DFT results

At the HSE06 level, the (110) surface of Y4RuNi3 (space group P4/mmm) (9.5 Å film) shows a mean density of states in a window of roughly ±0.2 eV centred on EF of 0.515 states/eV per atom.
At the AM05 level, a neutral Pd vacancy in CsPdTe (space group C2/m) (36-atom cell, from the pure elements) (remark: doubtful: it includes the strain energy of another functional's geometry) shows a formation enthalpy of 0.5 eV.
According to vdW-DF-cx, TaNbRu3 (space group Cmcm, #63) has a mean density of states in a window of roughly ±0.4 eV centred on EF of 0.723 states/eV per atom.
According to r2SCAN+SOC, the (110) surface of Sc4Ru3Si (space group P4/mmm) (4.6 Å film) has a calculated band gap of 0.0 eV.
According to OFR2, a neutral strontium-site vacancy in Sr2Pt4Zn3In (space group P-4m2, #115) (30-atom supercell, referenced to the pure elements) (remark: doubtful: it includes the strain energy of another functional's geometry) has a formation enthalpy of 3.8 eV.
According to r²SCAN, a substitutional zinc impurity at the iron site in L21 Co2FeAl (on 1 of 8 sublattice sites) has a mean density of states in a window of roughly ±0.4 eV centred on EF of 0.523 states/eV per atom, a spin polarization P close to the Fermi level of -25.25 %, a cell spin magnetic moment of 36.25 Bohr magnetons and a highest spin moment of any atom of 2.957 Bohr magnetons.
According to r²SCAN, a (110)-oriented surface of AuSn5P4 (space group I4/mmm, #139) (film 11.1 angstroms in thickness) has a surface energy of 0.4 J/m².
At the MACE-MPA-0 (machine-learned potential) level, Ru3Rh (space group P-6m2, #187) shows a K0 of 340 GPa.
At the LDA level, K2PdNiH6 (space group P-3m1) (remark: doubtful: it includes the strain energy of another functional's geometry) shows a formation energy from the elements of -0.3 eV/atom.
According to PBEsol, a (11-20)-oriented surface of CsSnSb (space group P63mc, #186) (film 9.0 angstroms in thickness) has a calculated minimum direct energy gap of 0.587 eV.
At the HSE06 level, Ag substituting for Au in L12 AuCu3 (space group Pm-3m) (1 in 8) shows a substitution energy E_sub of 0.5 eV.
According to HSE06, the (110) surface of Zr5MoRh4 (space group P4/mmm) (9.3 Å film) (remark: doubtful: it includes the strain energy of another functional's geometry) has a surface energy of 1.7 J/m².
At the HISS+SOC level, HfP2O6F2 (space group P-3m1) shows a calculated band gap of 7.8 eV.
At the HSE06 level, a (11-20)-oriented surface of ordered Cd0.8Zn0.2Se0.4Te0.6 (space group R3m, #160) (film 4.4 angstroms in thickness) shows a calculated minimum direct energy gap of 2.808 eV.
At the r²SCAN level, a (110)-oriented surface of MgZr3Ti2 (space group P4/mmm, #123) (film 8.5 angstroms in thickness) shows a surface energy of 1.6 J/m².
At the HSE06 level, a substitutional gallium impurity at the aluminum site (site 3 of 3) in Sc6InAl5 (space group C2/m, #12) (on 1 of 10 sublattice sites) (remark: doubtful: it includes the strain energy of another functional's geometry) shows a substitution energy E_sub of -0.2 eV.
At the LDA level, Cu2SiSe3 (space group Cmc21, #36) (remark: doubtful: it includes the strain energy of another functional's geometry) shows a formation energy from the elements of -0.2 eV/atom.
At the r²SCAN level, Pb substituting for Si in Hf2Si (space group I4/mcm) (1 in 8) shows a unit-cell parameter a of 6.609 angstrom, a unit-cell edge length c of 5.243 angstrom, an average distance from the dopant site to its 10 nearest neighbors of 2.872 angstrom and an atomic volume change ΔΩ/Ω0 of 3.007 %.
According to SCAN+rVV10, Mg2MnIBr5 (space group Cm, #8) has a calculated band gap of 2.9 eV.
According to HSE06, a neutral tantalum-site vacancy (next to 3 Se and 3 Te) in TaWSe2Te2 (space group P3m1, #156) (supercell of 36 atoms) has a mean density of states in a window of roughly ±0.4 eV centred on EF of 0.271 states/eV per atom.
According to PBEsol, GaAl4InP3Sb3 (space group Pm) has a K0 of 64 GPa.
According to PET-OMAD-S (machine-learned potential), a (001)-oriented surface of HfPtGe (space group Pnma, #62) (film 11.5 angstroms in thickness) has a surface energy of 2.1 J/m².
According to optPBE-vdW, a (001)-oriented surface of rock-salt neptunium arsenide (film 14.3 angstroms in thickness) (remark: doubtful: the cell isn't fully relaxed) has a mean density of states in a window of roughly ±0.2 eV centred on EF of 2.695 states/eV per atom, a spin polarization P close to the Fermi level of 93.38 % and a highest spin moment of any atom of 3.770 Bohr magnetons.
At the HSE06 level, In substituting for Si in Fe3Si (space group P63/mmc) (25% In) shows a mean density of states in a window of roughly ±0.4 eV centred on EF of 0.379 states/eV per atom, a spin polarization P close to the Fermi level of -38.01 %, a cell spin magnetic moment of 33.87 Bohr magnetons and a highest spin moment of any atom of 3.047 Bohr magnetons.